First-principles data

compound & space group & case & functional & remark & result \\
\hline
Sc2BiSbS4 & C2 & - & HSE & - & ΔHf -1.34 eV/atom \\
AuAg3(010) surface & #12 & 4.3 Å thick & HSE & doubtful: it includes the strain energy of another functional's geometry & surface formation energy 0.94 J/m^2 \\
PdNb2S4Se2 & #12 & two-dimensional crystal, layer number N = 1 & LDA & - & work function 5.57 eV \\
Yb2MnS4 & #227 & - & r²SCAN & 4f moments left out & electronic density of states near the Fermi level (within about 0.4 eV) 0.003 states/eV per atom; maximum site-projected spin moment 4.271 μ_B \\
Bi2Sb2Se3Te3 & #12 & point defect Bi_Se[0] (6-fold site), 30-atom supercell, referenced to the pure elements & HSE06+D3(BJ) & doubtful: it includes the strain energy of another functional's geometry & E_form 1.70 eV \\
Ti2CoZn & #123 & point defect Ni_Zn, substituted fraction x = 1/8 & GGA-PBEsol & - & electronic density of states near the Fermi level (within about 0.4 eV) 1.066 states/eV per atom; DOS spin polarization near EF 1.34 %; M_tot per cell 1.371 μ_B; maximum site-projected spin moment 0.512 μ_B \\
HfGe2 & #153 & - & BEEF-vdW & - & electronic density of states near the Fermi level (within about 0.4 eV) 0.371 states/eV per atom \\
VWTaC3(11-20) surface & #156 & 9.2 Å thick & r2SCAN+SOC & - & theoretical band gap 0.00 eV \\
Cu2Al(10-10) surface & #164 & 14.2 Å thick & r²SCAN & doubtful: the cells may differ in a second way, such as a distortion that only some of them made, so their differences needn't come from the stated change & work function 4.36 eV \\
Y7Ga3N2 & #10 & point defect In_Ga (12-fold site), substituted fraction x = 1/6 & GGA-PBEsol & - & electronic density of states near the Fermi level (within about 0.4 eV) 0.473 states/eV per atom \\
ZrTiN & Pmmn & P substituting for N, 1 in 8 & SevenNet-l3i5 (machine-learned potential) & - & substitutional energy 2.24 eV \\
In5P3Sb2(100) surface & #5 & 14.5 Å thick & GGA-PBEsol & - & E_vac − E_VBM 4.44 eV \\